## Sn at the Mo(110)/TiN(001) coincidence interface, 0.84 nm² of interface per solute atom, surface cell ratio 12:10, relative rotation 26.2°, residual TiN strain -1.9% / -4.1%
RPBE results
remark: not checked against measurements; an idealized interface, with no sites tried inside the TiN
segregation energy at the most stable site, relative to a substitutional site in bulk Mo (negative = favorable segregation): -0.61 eV

## bcc Mo Σ5 (310)[001] symmetrical tilt grain boundary with Ru impurity, 1 solute atom per 0.78 nm²
r2SCAN meta-GGA results
remark: this method missed its lab check
segregation energy at the most stable site, relative to a substitutional site in bulk Mo (negative = favorable segregation): -0.68 eV

## Cl impurity at the Mo(110)/bcc-Ta(110) coincidence-site-lattice interface, 0.63 nm² of interface per solute atom, supercell with 9:8 surface cells, rotation angle 19.5°, in-plane strains in Ta of 1.1% and 1.1%
RPBE results
remark: not checked against measurements; an idealized interface, with no sites tried inside the Ta; an atom of the conductor has entered the other material
segregation energy at the most stable site, relative to a substitutional site in bulk Mo (negative = favorable segregation): -1.58 eV

## P at the Mo(110)/Si-terminated 3C-SiC(111) coincidence interface, 0.84 nm² of interface per solute atom, surface cell ratio 6:5, relative rotation 19.5°, residual SiC strain 2.3% / 0.2%
DFT (PBEsol) results
remark: not checked against measurements; an idealized interface, with no sites tried inside the SiC
segregation energy at the most stable site, relative to a substitutional site in bulk Mo (negative = favorable segregation): -1.19 eV